| Compound | System | Functional | Remark | Result |
|---|---|---|---|---|
| amorphous 3:2:1 indium-gallium-zinc oxide | O atom (bonded to 3 In and 1 Ga; 3.46 Å from the defect) at an O vacancy holding two H (charge +2; as one H on metal and a hydroxyl; the missing O was bonded to 2 In and 2 Ga; nearest metals Ga at 1.7 Å, In at 2.3 Å, In at 2.4 Å, Ga at 2.6 Å and In at 3.5 Å) | HSE06 on r2SCAN geometries | such values missed their lab check; a learned potential made the glass | quadrupole coupling C_Q of ¹⁷O 3.03 MHz |
| amorphous 1:3:2 indium-gallium-zinc oxide | O atom (bonded to 3 Ga and 1 Zn; 2.92 Å from the defect) at an O vacancy (charge 0; the missing O was bonded to 1 Ga and 3 Zn; nearest metals Zn at 1.2 Å, Ga at 1.4 Å, Zn at 3.0 Å, Zn at 3.2 Å and Ga at 3.2 Å) | r2SCAN meta-GGA | such values missed their lab check; a learned potential made the glass; includes a lasting rearrangement of the glass | quadrupole coupling C_Q of ¹⁷O 2.83 MHz; field-gradient asymmetry η 0.43 |
| a-Ga-Zn-O (cation ratio Ga:Zn = 2:1) | O atom (bonded to 3 Ga; 2.49 Å from the defect) at an O vacancy with one H 2.0 Å away (charge -1; as H on metal; the missing O was bonded to 2 Ga and 2 Zn; the metals nearest to the vacant site are Ga at 1.5 Å, Zn at 1.6 Å, Ga at 2.0 Å, Zn at 2.7 Å and Zn at 2.8 Å) | HSE06 on r2SCAN geometries | such values missed their lab check; a learned potential made the glass; metals trap two of the electrons; the sign means little, as η is near 1 | quadrupole coupling C_Q of ¹⁷O -6.27 MHz |
| a-In-Ga-O (cation ratio In:Ga = 1:1) | O atom (bonded to 2 In and 1 Ga; 3.96 Å from the defect) at an O vacancy (charge 0; the missing O was bonded to 3 Ga; nearest metals Ga at 1.4 Å, Ga at 1.9 Å, Ga at 2.3 Å, In at 3.4 Å and Ga at 3.7 Å) | r2SCAN meta-GGA | such values missed their lab check; a learned potential made the glass | quadrupole coupling C_Q of ¹⁷O 6.27 MHz; field-gradient asymmetry η 0.21 |
| a-In-Ga-O (cation ratio In:Ga = 1:5) | O atom (bonded to 1 In and 2 Ga; 3.85 Å from the defect) at an O vacancy (charge +2; the missing O was bonded to 1 In and 2 Ga; nearest metals Ga at 2.1 Å, Ga at 2.4 Å, In at 2.5 Å, Ga at 3.6 Å and Ga at 3.6 Å) | LAK on r2SCAN geometries | such values missed their lab check; a learned potential made the glass; includes a lasting rearrangement of the glass | quadrupole coupling C_Q of ¹⁷O 4.36 MHz |
| amorphous 1:2:1 indium-gallium-zinc oxide | O atom (bonded to 2 In and 1 Ga; 2.10 Å from the defect) at interstitial H (charge -1; as a hydroxyl; nearest metals Ga at 2.5 Å, Ga at 2.5 Å, Ga at 2.8 Å, In at 2.8 Å and In at 3.0 Å) | LAK on r2SCAN geometries | such values missed their lab check; a learned potential made the glass; it may ionize in a larger cell; metals trap two of the electrons, and in HSE06 such forms are almost never as stable as charge +1; includes a lasting rearrangement of the glass; the sign means little, as η is near 1 | quadrupole coupling C_Q of ¹⁷O -4.62 MHz |
| a-Ga-Zn-O (cation ratio Ga:Zn = 1:2) | O atom (bonded to 2 Ga and 1 Zn at 1.83 to 2.00 Å) (the lower in coupling of 2 such), pristine, quenched model 4 | LAK on r2SCAN geometries | such values missed their lab check; a learned potential made the glass | quadrupole coupling C_Q of ¹⁷O 3.94 MHz |
| amorphous 2:1:3 indium-gallium-zinc oxide | O atom (bonded to 2 In, 1 Ga and 1 Zn at 1.87 to 2.39 Å), pristine, quenched model 3 | r2SCAN with semicore states | such values missed their lab check; a learned potential made the glass | quadrupole coupling C_Q of ¹⁷O 2.83 MHz |
| a-In-Zn-O (cation ratio In:Zn = 1:3) | O atom (bonded to 2 In and 2 Zn at 1.96 to 2.47 Å), pristine, quenched model 7 | LAK on r2SCAN geometries | such values missed their lab check; a learned potential made the glass; the sign means little, as η is near 1 | quadrupole coupling C_Q of ¹⁷O 1.55 MHz |
| a-Ga-Zn-O (cation ratio Ga:Zn = 1:5) | O atom (bonded to 4 Zn; 3.36 Å from the defect) at an O vacancy holding one H (charge +1; as H on metal; the missing O was bonded to 1 Ga and 3 Zn; nearest metals Zn at 1.9 Å, Ga at 2.0 Å, Zn at 2.0 Å, Zn at 2.4 Å and Zn at 3.1 Å) | LAK on r2SCAN geometries | such values missed their lab check; a learned potential made the glass | quadrupole coupling C_Q of ¹⁷O -1.12 MHz |
| amorphous 1:4:1 indium-gallium-zinc oxide | O atom (bonded to 1 In and 2 Ga; 2.83 Å from the defect) at an O vacancy holding one H (charge -1; as H on metal; the missing O was bonded to 1 In, 1 Ga and 2 Zn; nearest metals Zn at 1.9 Å, Zn at 2.0 Å, Ga at 2.2 Å, In at 2.2 Å and Ga at 3.4 Å) | r2SCAN meta-GGA | such values missed their lab check; a learned potential made the glass; metals trap two of the electrons, and in HSE06 such forms are almost never as stable as charge +1; includes a lasting rearrangement of the glass | quadrupole coupling C_Q of ¹⁷O 5.52 MHz; field-gradient asymmetry η 0.36 |
| amorphous In₂O₃ (a-In₂O₃) | O atom (bonded to 4 In; 2.49 Å from the defect) at an O vacancy holding two H (charge 0; as two H on metals; the missing O was bonded to 4 In; nearest metals In at 2.0 Å, In at 2.2 Å, In at 2.3 Å, In at 2.4 Å and In at 3.3 Å) | r2SCAN meta-GGA | such values missed their lab check; a learned potential made the glass | quadrupole coupling C_Q of ¹⁷O 1.72 MHz; field-gradient asymmetry η 0.68 |